{"formula": "ZrSe3", "sg": "P21/m", "case": "+1% uniaxial strain along [010]", "xc": "rVV10", "lowest Γ-point phonon frequency excluding acoustic modes (imaginary reported as negative) [cm^-1]": 40.59}
{"formula": "Mg2Cd2BeTe5", "sg": "R3m", "xc": "PET-OMAD-S (machine-learned potential)", "lowest Γ-point phonon frequency excluding acoustic modes (imaginary reported as negative) [cm^-1]": 20.24, "mean κ_lat (T = 300 K) [W/m·K]": 3.530, "in-plane (⊥ c) lattice thermal conductivity at 300 K [W/m·K]": 3.893, "κph ∥ c at 300 K [W/m·K]": 2.805, "isotopically pure lattice thermal conductivity κ_pure at 300 K, averaged over x, y and z [W/m·K]": 3.603}
{"formula": "MgHgZnS3", "sg": "Cm", "xc": "PET-OMAD-S (machine-learned potential)", "lowest Γ-point phonon frequency excluding acoustic modes (imaginary reported as negative) [cm^-1]": 42.58, "mean κ_lat (T = 300 K) [W/m·K]": 2.656, "isotopically pure lattice thermal conductivity κ_pure at 300 K, averaged over x, y and z [W/m·K]": 2.689}
{"formula": "Cs4TlCl5", "sg": "I4", "case": "-2.4% uniaxial strain along [100]", "xc": "r2SCAN meta-GGA", "lowest Γ-point phonon frequency excluding acoustic modes (imaginary reported as negative) [cm^-1]": 31.48, "relative permittivity εr (electronic contribution, averaged over directions)": 2.577, "long-wavelength index of refraction (isotropic average)": 1.605}
{"formula": "LaTi2PdAu", "sg": "I4mm", "case": "in the unit cell of LaTi2PdRh", "xc": "MACE-MPA-0 (machine-learned potential)", "lowest Γ-point phonon frequency excluding acoustic modes (imaginary reported as negative) [cm^-1]": 74.95}
{"formula": "N3Cl", "sg": "Cmc2_1", "case": "P = 8 GPa", "xc": "HSE06+D3", "lowest Γ-point phonon frequency excluding acoustic modes (imaginary reported as negative) [cm^-1]": 98.30}
{"formula": "Cu2Sb-type MnAlGe", "sg": "P4/nmm", "xc": "HSE06 hybrid DFT", "remark": "doubtful", "lowest Γ-point phonon frequency excluding acoustic modes (imaginary reported as negative) [cm^-1]": 112.7}
{"formula": "TiF", "sg": "R-3m", "case": "-2% (0001) biaxial strain", "xc": "rVV10", "lowest Γ-point phonon frequency excluding acoustic modes (imaginary reported as negative) [cm^-1]": 123.4}
{"formula": "NiSi", "sg": "P4/nmm", "xc": "DFT-LDA", "lowest Γ-point phonon frequency excluding acoustic modes (imaginary reported as negative) [cm^-1]": 192.4}
{"formula": "Li2Ta2SeS3", "sg": "P3m1", "case": "uniaxial [1-100] strain of +0.75%", "xc": "r2SCAN meta-GGA", "lowest Γ-point phonon frequency excluding acoustic modes (imaginary reported as negative) [cm^-1]": 44.02, "relative permittivity εr (electronic contribution, averaged over directions)": 11.22, "long-wavelength index of refraction (isotropic average)": 3.350}
{"formula": "CaO2", "sg": "Pna2_1", "case": "-3% (001) biaxial strain", "xc": "r2SCAN meta-GGA", "lowest Γ-point phonon frequency excluding acoustic modes (imaginary reported as negative) [cm^-1]": 135.2, "relative permittivity εr (electronic contribution, averaged over directions)": 3.256, "long-wavelength index of refraction (isotropic average)": 1.804, "experiment": "unstrained CaO2 (tetragonal, I4/mmm): refractive index 1.895 (at 589 nm)"}
{"formula": "CdHgSTe", "sg": "Cm", "case": "shear strain of +1.2% between the [010] and [001] directions", "xc": "Stillinger-Weber (force field)", "lowest Γ-point phonon frequency excluding acoustic modes (imaginary reported as negative) [cm^-1]": 49.20}
{"formula": "TaNb2Sb3", "sg": "I4_1md", "xc": "MACE-MPA-0 (machine-learned potential)", "lowest Γ-point phonon frequency excluding acoustic modes (imaginary reported as negative) [cm^-1]": 44.70}
{"formula": "Gd3RbK2S6", "sg": "C2/m", "xc": "r2SCAN meta-GGA", "lowest Γ-point phonon frequency excluding acoustic modes (imaginary reported as negative) [cm^-1]": 79.88}
{"formula": "BaCu2Sb2", "sg": "P4/nmm", "xc": "DFT (PBEsol)", "lowest Γ-point phonon frequency excluding acoustic modes (imaginary reported as negative) [cm^-1]": 22.50}
{"formula": "chalcopyrite CuGaTe2", "case": "uniaxial [110] strain of -1.5%", "xc": "DFT (PBEsol)", "lowest Γ-point phonon frequency excluding acoustic modes (imaginary reported as negative) [cm^-1]": 55.25}